Computed values

r2SCAN predicts that FeCd2 (Cmcm) (on the lattice of FeZn2) has a lowest zone-center optical phonon frequency (negative if imaginary) of 65.54 1/cm.